r²SCAN+U run on Zn5Be4Fe3Si6O24 in P1 finished: formation energy = -2.5 eV per atom
r²SCAN+rVV10 run on ZnBeTe2 in P-4m2 finished: formation energy = -0.5 eV per atom
r²SCAN+rVV10 run on Ag3Au2Sb in P4/mmm finished: formation energy = 0.0 eV per atom
DFT-r2SCAN run on Ba3Al2ThO8 in P21 finished: formation energy = -3.4 eV per atom
DFT-r2SCAN run on B2P2O7F2 in P-1 finished: formation energy = -2.5 eV per atom
r²SCAN+U run on LiAgCo2O4 in P63/mmc finished: formation energy = -1.3 eV per atom
DFT-r2SCAN run on LiBiO3 (lithium bismuthate) in R-3 finished: formation energy = -1.3 eV per atom
DFT-HSE06 run on Li2AuAlSb2 in I-42d finished: formation energy = -0.4 eV per atom
r²SCAN+rVV10 run on TlBi2SbTe2I6 in C2 finished: formation energy = -0.4 eV per atom
r²SCAN+U run on VO(OH) (vanadium oxyhydroxide) in Pc finished: formation energy = -2.0 eV per atom
vdW-DF-cx run on ThTeSe2 in Pm finished: formation energy = -1.3 eV per atom
PBE0 run on BaMg(TeO3)2 in Pnma finished: formation energy = -1.9 eV per atom
DFT-r2SCAN run on Li2Hf3N4 in R-3m finished: formation energy = -1.6 eV per atom
r²SCAN+rVV10 run on Tl2PdAs4Se6S2 in P-1 finished: formation energy = -0.2 eV per atom
DFT-r2SCAN run on VMnFe2 in F-43m finished: formation energy = -0.1 eV per atom
DFT-r2SCAN run on Cs4Mg3Br4Cl6 in I4/mmm finished: formation energy = -2.1 eV per atom
r²SCAN+rVV10 run on Ni9In7Se4 in R-3m finished: formation energy = -0.3 eV per atom
DFT-r2SCAN run on Bi4Pt4O13 in F-43m finished: formation energy = -0.9 eV per atom
DFT-r2SCAN run on CsCl-type ScCo finished: formation energy = -0.3 eV per atom
DFT-r2SCAN run on Pd5Ag3Au4 in P-4m2 finished: formation energy = -0.1 eV per atom
DFT-r2SCAN run on Rb3KLi2Fe2F12 in R3m finished: formation energy = -3.0 eV per atom
DFT-HSE06 run on ZrZnAs2 in P3m1 finished: formation energy = -0.7 eV per atom
DFT-r2SCAN run on Cs5Ag2PO4 in P-42m finished: formation energy = -1.4 eV per atom
DFT-r2SCAN run on Li5SbO5 in C2/m finished: formation energy = -2.0 eV per atom